Computed values

Compound; Case; Functional; Remark; Mean distance from Mg to 3 C neighbours (for the defect's Mg) [Å]
4H-SiC; Mg-for-Si substitution neighboring a Cl-for-C substitution, 4H host, defect with charge +1 and Cs point-group symmetry; HSE06 at r2SCAN's lattice; the structure may be metastable in r2SCAN; 2.014